DFT results

We ran SevenNet-l3i5 (machine-learned potential) on NbMo$_3$Al$_4$ (I4mm, No. 107) and found that its formation energy is -0.23 eV atom⁻¹.